Calculations on strontium aluminosilicate (P-3) with DFT-r2SCAN yield a formation energy from the elements of -3.26 eV/atom.
Calculations on copper scandium oxide (R-3m) with DFT-HSE06 yield a formation energy from the elements of -2.27 eV/atom.
With DFT-r2SCAN, we obtain for potassium cyanate (R3m) a formation energy from the elements of -1.07 eV/atom.
Calculations on NaBaCo2O4 (I-4) with r²SCAN+U yield a formation energy from the elements of -1.74 eV/atom.
With DFT-r2SCAN, we obtain for hexagonal silver oxide (P-3m1) a formation energy from the elements of -0.04 eV/atom. In experiments on Ag2O (Pn-3m), the formation enthalpy is -31.05 kJ/mol, or -0.1073 eV/atom (298.15 K).
Calculations on CsSiBr3 (R3m) with DFT-r2SCAN yield a formation energy from the elements of -1.13 eV/atom.
With r²SCAN+rVV10, we obtain for KNa2Bi (Fm-3m) a formation energy from the elements of -0.53 eV/atom.
Calculations on SrCuO2 (Cmcm) with rev-vdW-DF2 yield a formation energy from the elements of -1.88 eV/atom.
Calculations on ZrRuRhCu (F-43m) with DFT (LDA) yield a formation energy from the elements of -0.26 eV/atom.
Calculations on Ti2O3F2 (Cmmm) with DFT-r2SCAN yield a formation energy from the elements of -3.44 eV/atom.
Calculations on (H3O)BF4 (R3) with r²SCAN+rVV10 yield a formation energy from the elements of -2.14 eV/atom.
Calculations on indium dibromide (Pnna) with r²SCAN+rVV10 yield a formation energy from the elements of -0.89 eV/atom.
Calculations on Hf2TaAuB4 (P-6m2) with DFT-r2SCAN yield a formation energy from the elements of -0.79 eV/atom.
Calculations on Bi(HF2)3 (Pm-3) with DFT-HSE06 yield a formation energy from the elements of -1.90 eV/atom.
Calculations on Tc4PH3 (R3m) with DFT-r2SCAN yield a formation energy from the elements of -0.15 eV/atom.
With DFT-r2SCAN, we obtain for K2Nb2O5 (P4/mmm) a formation energy from the elements of -2.48 eV/atom.
Calculations on RbO2H (Cmc21) with r²SCAN+rVV10 yield a formation energy from the elements of -0.96 eV/atom.
With DFT-r2SCAN, we obtain for Zr6CoAs2 (P-62m) a formation energy from the elements of -0.78 eV/atom.
Calculations on LiYTe2 (P-3m1) with DFT-r2SCAN yield a formation energy from the elements of -1.54 eV/atom.
Calculations on LiCu3Sn3O8 (R-3m) with DFT-r2SCAN yield a formation energy from the elements of -1.42 eV/atom.
With DFT-PBEsol, we obtain for β-cobalt aluminide a formation energy from the elements of -0.62 eV/atom. Measurements on CoAl (Pm-3m) find a formation enthalpy of -26.4 kcal/mol, or -0.572 eV/atom (CsCl type).
Calculations on TlSe3Cl (P2/c) with r²SCAN+rVV10 yield a formation energy from the elements of -0.44 eV/atom.
Calculations on KNaCdO2 (C2/c) with DFT-r2SCAN yield a formation energy from the elements of -1.32 eV/atom.
Calculations on BaSn3Te2S2 (Pm) with DFT-r2SCAN yield a formation energy from the elements of -0.84 eV/atom.
With DFT-r2SCAN, we obtain for AgO2 (P42/mmc) a formation energy from the elements of 0.07 eV/atom.
With DFT-r2SCAN, we obtain for KSnAs (Pmn21) a formation energy from the elements of -0.45 eV/atom.
With DFT-r2SCAN, we obtain for MgZn (Fd-3m) a formation energy from the elements of 0.04 eV/atom. In the lab, MgZn (phase not stated) shows a formation enthalpy of -4 kcal/mol, or -0.0867 eV/atom (298 K).
With r²SCAN+rVV10, we obtain for fluorite-type niobium dihydride (Fm-3m) a formation energy from the elements of -0.29 eV/atom.
Calculations on calcium iodide (P-3m1) with rev-vdW-DF2 yield a formation energy from the elements of -1.67 eV/atom. In experiments on it, the formation enthalpy is -127.8 kcal/mol (CdI2 type, 298 K).
With DFT-r2SCAN, we obtain for Hf4Zr4N (P-3m1) a formation energy from the elements of -0.43 eV/atom.
With DFT-r2SCAN, we obtain for Be2Zn2P3 (R-3m) a formation energy from the elements of -0.21 eV/atom.
With DFT-r2SCAN, we obtain for Ba3Al2Si2 (Immm) a formation energy from the elements of -0.46 eV/atom.